Computed values

We ran PBE on the (111) surface plane of Cu3Au-type Cu$_3$Pd (film thickness 8.6 Å) and found that its surface energy per unit area is 1.33 J m-2.

We ran PBE on a chromium substitutional on iridium (CrIr) in IrO$_2$ (No. 136) (1 of 8 replaced) (remark: doubtful: it includes the strain energy of another functional's geometry) and found that its ΔE$_{sub}$ is -3.48 eV.

We ran PBE on C substituting for N (site 1 of 2) in HfZr2N3 (Immm) (16.7% C) (remark: doubtful: the k-mesh, or the interpolation on it, may be too coarse) and found that its DOS near E$_F$ (about ±0.4 eV) is 0.284 states/eV per atom.

We ran r2SCAN on a two-dimensional crystal of alpha-Cl$_2$Mg (No. 166) (2-layer stack) and found that its CBM depth below vacuum is 1.79 eV.

When GaO$_3$Sc (No. 161) is calculated with PBEsol, the G$_{Hill}$ is 77.87 GPa, the Young's modulus (Voigt–Reuss–Hill average) is 205.2 GPa, the elastic stiffness constant C$_{11}$ is 329.6 GPa, the elastic stiffness constant C$_{12}$ is 172.0 GPa, the elastic stiffness constant C$_{13}$ is 116.5 GPa and the elastic stiffness constant C$_{33}$ is 253.2 GPa.

We ran PBEsol on CuF$_8$Rh (No. 44) and found that its net magnetization is 0.20 μB per atom.

When the (110) surface plane of Heusler Fe$_2$SnTi (No. 225) (film thickness 8.4 Å) is calculated with PBE (remark: doubtful), the DOS near E$_F$ (about ±0.2 eV) is 1.167 states/eV per atom.

We ran PBEsol on a cadmium substitutional on bismuth (CdBi) (site 2 of 2) in a sheet of Bi$_2$GeTe$_4$ (1 of 8 replaced) and found that its a-axis length is 4.233 Å, its separation of the outermost nuclei along the surface normal is 11.13 Å, its mean dopant–neighbour distance over the 6 closest atoms is 3.041 Å and its per-atom area change ΔA/A$_0$ is -1.063 %.

We ran r2SCAN on a beryllium substitutional on boron (BeB) in zinc blende BSb (1 of 16 replaced) and found that its calculated maximum gap around the Fermi energy is 0.773 eV and its calculated HOMO-LUMO energy gap ΔE$_{HL}$ is 0.000 eV.

When the (11-20) surface plane of AlAsGaSb (No. 156) (film thickness 6.3 Å) is calculated with PBE, the CBM depth below vacuum is 4.53 eV.

When the (010) surface plane of ordered Ga$_{0.4}$Al$_{0.6}$Sb (No. 8) (film thickness 6.6 Å) is calculated with HSE06@PBE, the calculated E$_{gap}$ is 0.61 eV.

When the (10-10) surface plane of w-AlN (film thickness 8.1 Å) is calculated with PBEsol+D3(BJ) (remark: doubtful: it includes the strain energy of another functional's geometry), the surface energy per unit area is 2.70 J m-2.

When a boron substitutional on silicon (BSi) (next to 1 Ge and 3 Sn) in ordered Sn$_{0.5}$Ge$_{0.25}$Si$_{0.25}$ (No. 156) (1 of 8 replaced) is calculated with PBEsol (remark: doubtful), the ΔE$_{sub}$ is 0.68 eV.

We ran r²SCAN+D3(BJ) on a neutral Br vacancy in SbOBr (P4/nmm) (24-atom cell) (remark: doubtful: the moment doesn't fit the electron count, so bands are partly filled on this k-mesh) and found that its total magnetization of the cell is 0.630 Bohr magnetons and its highest spin moment of any atom is 0.039 Bohr magnetons.

We ran PBE on the (100) surface plane of ordered Si$_{0.5}$Sn$_{0.5}$ (No. 25) (slab thickness 6.4 Å, H-passivated) and found that its CBM depth below vacuum is 3.39 eV.

When a neutral native germanium interstitial (Ge$_{\mathrm{i}}$) in Ge$_2$PbSi (No. 160) (28-atom cell, chemical potentials of the pure elements) is calculated with LDA (remark: doubtful: it includes the strain energy of another functional's geometry), the defect formation energy is 1.51 eV.

We ran MACE-MPA-0 (machine-learned potential) on Cr$_2$Si$_6$Ti (No. 21) and found that its average volume per atom is 12.6 Å^3/atom.

When a neutral Pd vacancy in PdAu (R-3m) (32-atom cell, Au-rich) is calculated with MACE-MPA-0 (machine-learned potential), the defect formation energy is 0.98 eV.

We ran HSE06@PBE on the (11-20) surface plane of Al$_2$InP$_3$ (No. 156) (film thickness 6.0 Å) and found that its CBM depth below vacuum is 4.68 eV.

We ran r²SCAN+rVV10 on SnHfO3 (R-3) and found that its reciprocal of the direction-averaged inverse hole effective mass is 0.535 mₑ.

When orthorhombic Ni$_3$Sn$_2$ is calculated with PBEsol, the average volume per atom is 14.7 Å^3/atom.

We ran PBEsol on Mg$_5$O$_6$Zn (No. 8) and found that its calculated maximum gap around the Fermi energy is 2.620 eV and its calculated HOMO-LUMO energy gap ΔE$_{HL}$ is 2.620 eV.

We ran PBE on the (110) surface plane of Al$_2$CuIr (No. 123) (film thickness 8.4 Å) (remark: doubtful: it includes the strain energy of another functional's geometry) and found that its surface energy per unit area is 1.50 J m-2.

When a nitrogen substitutional on oxygen (NO) in stishovite (O$_2$Si) (No. 136) (12.5% N doping, +1% biaxial strain in the (001) plane) is calculated with r2SCAN, the total magnetization of the cell is 1 Bohr magnetons and the highest spin moment of any atom is 0.605 Bohr magnetons.